DFT results

Compound, Theory, Remark, Result
Imm2 Cu2GeTe3(101) on P63/mmc GaS(0001), r2SCAN+rVV10 with HSE06 band edges, this method failed a lab check: a barrier's change between two metals on one substrate, Schottky barrier Φn 0.620 eV; Schottky barrier Φp 1.66 eV
tetragonal CoPt (001)/tetragonal SrWO4 (001) contact, r2SCAN+rVV10 with HSE06 band edges, this method failed a lab check: a barrier's change between two metals on one substrate, Schottky barrier Φn 1.66 eV; Schottky barrier Φp 4.29 eV
a-Ti0.7La0.3O1.85/GaN insulator-semiconductor interface, r2SCAN with hybrid band edges, a learned potential made the glass; this method failed a lab check: barrier for electrons, conduction band discontinuity (Ti0.7La0.3O1.85 relative to GaN) 1.02 eV
NiSi2 (111)/monolayer MoS2 contact, r2SCAN+rVV10 with HSE06 band edges, "this method failed a lab check: a barrier's change between two contacts, against spectra", Schottky barrier Φn 0.531 eV; Schottky barrier Φp 1.55 eV
cubic LuMg (110)/SiO2 (110) [I-42d] contact, r2SCAN+rVV10 with HSE06 band edges, this method failed a lab check: a barrier's change between two metals on one substrate, Schottky barrier Φn 2.36 eV; Schottky barrier Φp 5.47 eV
Pd (100)/monolayer phosphorene contact, r2SCAN+rVV10 with HSE06 band edges, "the sheet didn't stay whole; this method failed a lab check: a barrier's change between two contacts, against spectra", Schottky barrier Φn 0.490 eV; Schottky barrier Φp 1.03 eV
monoclinic Ni3Sn4 (100)/post-perovskite CaPtO3 (011) contact, r2SCAN+rVV10 with HSE06 band edges, this method failed a lab check: a barrier's change between two metals on one substrate, Schottky barrier Φn 1.42 eV; Schottky barrier Φp 1.68 eV
Pt (111)/ZrO2-terminated BaZrO3 (001) interface, r2SCAN+rVV10 with HSE06 band edges, -, Schottky barrier Φn 2.24 eV